| Crystal | Case | Functional | Remark | Result |
|---|---|---|---|---|
| Cu2O(100) model of the Cu native oxide, with 5.6 bridging OH sites per nm² | reaction [C2H3O2]* + HfCl4 → Cl* + [C2H3O2]HfCl3* at a full inhibitor layer of acetic acid (bound by AcOH + OH* → C2H3O2* + H2O; 5.6 per nm²), less one molecule per cell,, surface cell area 1.43 nm², p = 10 Pa | transition-state theory on r²SCAN+rVV10 | not checked against measurements; the product can fall back, so it assumes a further step that takes 1 s; with estimated vibrations | lg(r_net / s⁻¹) per site, competing pathways excluded, T = 150 °C -4.7; lg(r_net / s⁻¹) per site, competing pathways excluded, T = 250 °C -3.8; lg(r_net / s⁻¹) per site, competing pathways excluded, T = 350 °C -3.2 |
| amorphous In-Ga-Zn oxide (In:Ga:Zn = 5:1:3) | Ga atom (bonded to 4 O at 1.82 to 1.88 Å) (the lower in coupling of 2 such), defect-free, quenched sample 1 | r²SCAN with semicore states | such values missed their lab check; a learned potential made the glass | C_Q(⁷¹Ga) -14.9 MHz |
| third transition state in the aqueous cleavage of the Ge-Ge bond of Ge(GeH3)F2-GeH3 (a cluster model of germanium) by HF2⁻ | 3 further explicit waters, etchant at 1 mol/L, associative path; at this point: 2 H transfers | B3LYP-D4/C-PCM | - | distance between the central Ge and the leaving Ge 5.756 Å; imaginary-mode frequency ν_i (magnitude) 128 1/cm |
| a single N adatom on Fe(100) | - | transition-state theory on RPBE | the same calculation in r2SCAN+rVV10 missed its lab check on barriers | hop frequency per pathway in the easiest direction at 25 °C 5.5e-06 s⁻¹; hop frequency per pathway in the easiest direction at 100 °C 0.025 s⁻¹; hop frequency per pathway in the easiest direction at 250 °C 360 s⁻¹; hop frequency per pathway in the easiest direction at 400 °C 73000 s⁻¹ |